Computed values

When In substituting for Zn in Li2Pd4ZnSn (R-3m) (1 in 4) is calculated with r2SCAN, the density of electronic states g(E) within roughly 0.4 eV on either side of the Fermi level is 0.371 states/eV per atom.

We ran LDA on Hf5Zr2N7 (Immm) and found that its density of electronic states g(E) within roughly 0.4 eV on either side of the Fermi level is 0.303 states/eV per atom.

When a neutral nitrogen monovacancy (V_N) (next to 4 Nb and 2 Ta) in TaNb3N4 (Cm) (24-atom host supercell) is calculated with PBEsol, the density of electronic states g(E) within roughly 0.4 eV on either side of the Fermi level is 0.272 states/eV per atom.

When Ni substituting for Si in tetragonal WSi2 (I4/mmm) (under -3.6% of biaxial strain in the (001) plane, 25% Ni) is calculated with MS2, the density of electronic states g(E) within roughly 0.4 eV on either side of the Fermi level is 0.744 states/eV per atom.

When Mn2OS (R-3m) is calculated with LDA (remark: not the ground state), the density of electronic states g(E) within roughly 0.4 eV on either side of the Fermi level is 0.540 states/eV per atom, the spin polarisation of the electronic states near the Fermi level is 5.61 % and the maximum local spin moment is 4.127 μ_B.

We ran PBE on ReMoO6 (P4/nmm) and found that its density of electronic states g(E) within roughly 0.4 eV on either side of the Fermi level is 0.173 states/eV per atom.

When neutral antisite aluminum on the nickel sublattice (Al_Ni) in TiNi2Al3 (P-3m1) (24-atom host supercell) is calculated with PBEsol, the density of electronic states g(E) within roughly 0.4 eV on either side of the Fermi level is 0.695 states/eV per atom.

We ran PBEsol on Be2YTaSi2 (P-3m1) and found that its density of electronic states g(E) within roughly 0.4 eV on either side of the Fermi level is 0.214 states/eV per atom.

When IrPdGe (P4/nmm) is calculated with r2SCAN (remark: doubtful: the average over energy may be far from the value at the Fermi level itself, and can even change the other way), the density of electronic states g(E) within roughly 0.4 eV on either side of the Fermi level is 0.642 states/eV per atom.

When yttrium incorporated on the strontium sublattice (Y_Sr) in C15 SrPt2 (1 of 8 replaced) is calculated with r2SCAN, the density of electronic states g(E) within roughly 0.4 eV on either side of the Fermi level is 0.550 states/eV per atom.

We ran PBEsol on a neutral titanium monovacancy (V_Ti) in A15 Ti3Au (32-atom host supercell) and found that its density of electronic states g(E) within roughly 0.4 eV on either side of the Fermi level is 1.162 states/eV per atom.

When copper incorporated on the zinc sublattice (Cu_Zn) in ZnAg3 (P63/mmc) (Cu doping level: 25%) is calculated with optB88-vdW, the density of electronic states g(E) within roughly 0.4 eV on either side of the Fermi level is 0.291 states/eV per atom.

When Mo substituting for Ti (site 2 of 2) in WTi3C4 (R-3m) (1 in 12) is calculated with r2SCAN, the density of electronic states g(E) within roughly 0.4 eV on either side of the Fermi level is 0.309 states/eV per atom.

When a neutral palladium monovacancy (V_Pd) in orthorhombic PdSe2 (Pbca) (24-atom host supercell) is calculated with r2SCAN, the density of electronic states g(E) within roughly 0.4 eV on either side of the Fermi level is 0.575 states/eV per atom.

We ran PBE+U on La2CuO4 (Fmmm) and found that its density of electronic states g(E) within roughly 0.4 eV on either side of the Fermi level is 0.210 states/eV per atom.

In experiments on Fe3O4 (Fd-3m), the ordered moment is 4 μB (powder, for Fe, 298 K, A (tetrahedral) site, room temperature uncertain). When Fe3O4 (I41/amd) is calculated with r2SCAN, the density of electronic states g(E) within roughly 0.4 eV on either side of the Fermi level is 0.533 states/eV per atom, the spin polarisation of the electronic states near the Fermi level is -63.74 % and the maximum local spin moment is 3.825 μ_B.

We ran PBE on Si7C6Ge (Imm2) and found that its density of electronic states g(E) within roughly 0.4 eV on either side of the Fermi level is 0.072 states/eV per atom.

When a two-dimensional crystal of HfSnS2Se2 is calculated with r2SCAN+SOC, the density of electronic states g(E) within roughly 0.4 eV on either side of the Fermi level is 0.120 states/eV per atom.

When tin incorporated on the aluminum sublattice (Sn_Al) (next to 6 Al and 8 Ru) in Ru2Cu3Al5 (P4/mmm) (1 of 20 replaced) is calculated with r2SCAN (remark: doubtful), the density of electronic states g(E) within roughly 0.4 eV on either side of the Fermi level is 0.275 states/eV per atom.

When CoSi (Pnma) is calculated with PBEsol, the density of electronic states g(E) within roughly 0.4 eV on either side of the Fermi level is 0.532 states/eV per atom.

We ran PBE+D3(BJ) on Ge3C2 (Cm) and found that its density of electronic states g(E) within roughly 0.4 eV on either side of the Fermi level is 0.203 states/eV per atom.

We ran PBE on ZrNbN2 (P-6m2) and found that its density of electronic states g(E) within roughly 0.4 eV on either side of the Fermi level is 0.391 states/eV per atom.

We ran PBE on Au (Fm-3m) (remark: doubtful) and found that its density of electronic states g(E) within roughly 0.4 eV on either side of the Fermi level is 0.255 states/eV per atom.

We ran PBE on a neutral Mg vacancy in MgCu2 (Fd-3m) (24-atom cell) and found that its density of electronic states g(E) within roughly 0.4 eV on either side of the Fermi level is 0.360 states/eV per atom.

We ran PBE on bismuth incorporated on the silicon sublattice (Bi_Si) (site 2 of 2) in hexagonal Pd2Si (Bi doping level: 16.7%) and found that its density of electronic states g(E) within roughly 0.4 eV on either side of the Fermi level is 0.178 states/eV per atom.

We ran PBEsol on Ba4Mg2In2SiGe3 (Fmm2) and found that its density of electronic states g(E) within roughly 0.4 eV on either side of the Fermi level is 0.482 states/eV per atom and its ΔH_mix relative to Ba2MgInGe2 (Pmm2) and Ba2MgInSi2 (Pmm2) is 1.315 meV per atom.

When bismuth incorporated on the niobium sublattice (Bi_Nb) in NbWS4 (P-6m2) (1 of 4 replaced) is calculated with rVV10, the density of electronic states g(E) within roughly 0.4 eV on either side of the Fermi level is 0.235 states/eV per atom.

We ran PBEsol on TaVZr2C2N2 (Pm) and found that its density of electronic states g(E) within roughly 0.4 eV on either side of the Fermi level is 0.649 states/eV per atom, its spin polarisation of the electronic states near the Fermi level is 0.14 %, its maximum local spin moment is 0.174 μ_B and its ΔH_mix relative to TaZrCN (P3m1) and VZrCN (P3m1) is 7.772 meV per atom.

When Si3P4 (I-43d) is calculated with revTPSS, the density of electronic states g(E) within roughly 0.4 eV on either side of the Fermi level is 0.247 states/eV per atom.

When Cd substituting for In in Ir3In (Pm-3m) (1 in 8) is calculated with r2SCAN, the density of electronic states g(E) within roughly 0.4 eV on either side of the Fermi level is 0.939 states/eV per atom.

We ran AM05 on WMo2C3 (P-6m2) and found that its density of electronic states g(E) within roughly 0.4 eV on either side of the Fermi level is 0.214 states/eV per atom.

When neutral antisite sulfur on the molybdenum sublattice (S_Mo) in MoReS2Te2 (Imm2) (24-atom host supercell) is calculated with r2SCAN+SOC, the density of electronic states g(E) within roughly 0.4 eV on either side of the Fermi level is 0.387 states/eV per atom.